Task: estimate the r²SCAN ΔSCF on r²SCAN+rVV10 geometries result for an I atom (bonded to Ti, and to Hf of the surface) of intact adsorbed TiI4 on amorphous HfO2 with 6.7 OH groups/nm² (surface coverage 0.84 nm⁻²) (remark: its lab check passed, but had no case like this; one small patch, and a learned potential made the glass).
Answer: I 3d5/2 BE (vs. E_vac of the adsorbate-free surface, one-point calibration to experiment) 623.44 eV

Task: estimate the PBEsol ΔSCF on r²SCAN+rVV10 geometries result for an I atom (in I2Ti; bonded to Ti; one of 2 alike) of the adsorbed product of the step O-H* + O-TiI3* → (O)2TiI2* + HI (earlier: TiI4 binds at O-H and loses I as HI) on amorphous SiO2 with 4.1 OH groups/nm² (surface coverage 0.69 nm⁻²) (remark: its lab check passed, but had no case like this; one small patch, and a learned potential made the glass; the surface is metastable, as it has a lower form; the product may have lower forms).
Answer: I 3d5/2 BE (vs. E_vac of the adsorbate-free surface, one-point calibration to experiment) 625.59 eV